Calculated properties

[a photovoltaic cell's simulation (drift-diffusion, with HSE06's gap and AMSET on r²SCAN's bands)] Ga₆AlAs₇ (gallium aluminum arsenide) in R3, light: sun, lifetime: 1, gap: HSE06, bands: semilocal: cell efficiency in sunlight = 19.7 %, open-circuit voltage in sunlight = 0.85 V, short-circuit current per watt in sunlight = 288 mA/W, fill factor in sunlight = 80 %
[a photovoltaic cell's simulation (drift-diffusion, with HSE06's gap and AMSET on r²SCAN's bands)] Ag₂BeSnSe₄ (silver beryllium tin selenide) in I4̄, light: sun, lifetime: 1, gap: HSE06, bands: semilocal: cell efficiency in sunlight = 17.2 %, open-circuit voltage in sunlight = 0.74 V, short-circuit current per watt in sunlight = 304 mA/W, fill factor in sunlight = 77 %
[a photovoltaic cell's simulation (drift-diffusion, with HSE06's gap and AMSET on r²SCAN's bands)] chalcopyrite InAlAs2 in I-42d, light: sun, lifetime: 1, gap: HSE06, bands: semilocal: cell efficiency in sunlight = 19.1 %, open-circuit voltage in sunlight = 0.86 V, short-circuit current per watt in sunlight = 278 mA/W, fill factor in sunlight = 80 %
[a photovoltaic cell's simulation (drift-diffusion, with HSE06's gap and AMSET on r²SCAN's bands)] HgIn2Te3I2 in C2, light: sun, lifetime: 1, gap: HSE06, bands: semilocal: cell efficiency in sunlight = 16.2 %, open-circuit voltage in sunlight = 1.02 V, short-circuit current per watt in sunlight = 195 mA/W, fill factor in sunlight = 81 %
[a photovoltaic cell's simulation (drift-diffusion, with HSE06's gap and AMSET on r²SCAN's bands)] Li2Mg4BiSbTe2 in Cm, light: sun, lifetime: 1, gap: HSE06, bands: semilocal: cell efficiency in sunlight = 13.4 %, open-circuit voltage in sunlight = 0.80 V, short-circuit current per watt in sunlight = 217 mA/W, fill factor in sunlight = 77 %
[a photovoltaic cell's simulation (drift-diffusion, with HSE06's gap and AMSET on r²SCAN's bands)] vacancy-ordered double perovskite Cs₂PtI₆, light: sun, lifetime: 1, gap: HSE06, bands: semilocal: cell efficiency in sunlight = 4.1 %, open-circuit voltage in sunlight = 0.40 V, short-circuit current per watt in sunlight = 155 mA/W, fill factor in sunlight = 67 %